Y2RuIr (No. 225) by r²SCAN -> interband part of Im ε(ω) at a photon energy of 3 eV 8.3, interband part of Im ε(ω) at a photon energy of 5 eV 10
Sr2Ir2Ga (No. 15) by r²SCAN -> interband part of Im ε(ω) at a photon energy of 0.5 eV 27, interband part of Im ε(ω) at a photon energy of 0.75 eV 24, interband part of Im ε(ω) at a photon energy of 1 eV 21, interband part of Im ε(ω) at a photon energy of 1.25 eV 17, interband part of Im ε(ω) at a photon energy of 1.5 eV 17, interband part of Im ε(ω) at a photon energy of 2 eV 15